Compound  Space group  Case  Theory  Electronic DOS in a window of about ±0.2 eV centered on the Fermi energy [states/eV per atom]
Ni5Al3  Pbam  (100) surface, 9.9 Å film  PBEsol  0.545
NbCuSe₂  P6₃mc  (112̄0) slab, 8.8 Å thick film  PBEsol  0.394